formula & symmetry & system & theory & ionization energy [eV] & experiment \\
\hline
stannic oxide (SnO₂) & Pbcn & (110) face & r2SCAN+rVV10 & 7.33 & SnO2 (P42/mnm): ionisation energy = 8.6 eV \\
(111)-oriented HfTaN₃ surface & Ibca & - & r²SCAN & 5.62 & - \\
(010)-oriented ZnAl₂SiN₄ surface & Pc & - & r²SCAN & 5.40 & - \\
NaHf2N3 & P-3m1 & (0001) surface & PBEsol & 1.38 & - \\
zinc metagermanate (ZnGeO₃) & C2/c & (001) face & r²SCAN & 6.65 & - \\
LiV₂Mo₂O₈(AsO₄) & P2₁/c & (001) face & r2SCAN+rVV10 & 4.35 & - \\
(112̄0)-oriented Ba₃Sc₂Te₂O₁₂ surface & P6̄m2 & - & r²SCAN & 5.94 & - \\
MgNbO3 & P-3c1 & (01-14) surface & r²SCAN & 3.49 & - \\
(010)-oriented Rb₂ZnO₂ surface & Ibam & - & r2SCAN+rVV10 & 2.33 & - \\
(010)-oriented YScSe₃ surface & Fddd & - & r2SCAN+rVV10 & 5.35 & - \\
(101̄0)-oriented Li₂H₃IO₆ surface & P6₃ & - & r2SCAN+rVV10 & 7.35 & - \\
LiCuO2 & P21/m & (100) surface & r2SCAN+U+rVV10 & 6.64 & - \\
(010)-oriented Rb₃BiO surface & Cm & - & r2SCAN+rVV10 & 2.64 & - \\
(510)-oriented Pb₇Hf₃O₂₀ surface & P2/c & - & r²SCAN & 7.28 & - \\
(100)-oriented cubic perovskite RbPaO₃ surface & - & - & r2SCAN+rVV10 & 4.29 & - \\
silver(I) iodide (AgI) & I4/mmm & (001) face & r2SCAN+rVV10 & 4.87 & - \\
Zn2GaPN4 & P21 & (10-1) surface & r²SCAN & 5.37 & - \\
(001)-oriented Sr₄As₂O surface & P4/nmm & - & r²SCAN & 3.10 & - \\
(001)-oriented Na₇Fe₉O₁₈ surface & P1̄ & - & r2SCAN+U+rVV10 & 6.45 & - \\
(001)-oriented Y₃ScO₄(O₂)₂ surface & C2/m & - & r2SCAN+rVV10 & 5.58 & - \\
(110)-oriented Sc₂VO₅ surface & Cmc2₁ & - & r2SCAN+rVV10 & 4.36 & - \\
(100)-oriented Ag₃VTe₄ surface & P4̄3m & - & r²SCAN & 4.34 & - \\
(101̄4)-oriented α-sodium ferrite surface & - & - & r2SCAN+U+rVV10 & 4.29 & - \\
CuScHf2N4 & P63/mmc & (0001) surface & r²SCAN & 4.65 & - \\